DFT results

According to HISS, B on Si's site with added H near the interface of nitrided SiO2 on 4H-SiC(11-20) (distance 1.9 Å from interface 1 into 4H-SiC) (remark: one site in one model; one charge is only metastable; its depth differs with its charge; the same calculation in HSE06 missed its lab check) has a transition level above valence band of 4H-SiC (0/-2) of 4.12 eV and a transition level above valence band of 4H-SiC (-1/-2) of 4.14 eV.